First-principles data

Calculations on Ta2MoGe2Si4 (C2) with DFT (PBEsol) yield a volume of 14 Å³ per atom.